Calculated properties

compound & system & theory & remark & reactive adsorption energy relative to the gas-phase molecule (negative = exothermic) [eV] \\
\hline
Zr(NEtMe)4 adsorbed on hydroxylated bixbyite In2O3(111), with 3.4 bridging OH per nm² & coverage 0.56 per nm², reacted: ZrC12H33N4 (with H from the surface, on O) & HSE06-D3//r2SCAN+rVV10 & not checked against measurements; other products may be lower & -2.31 \\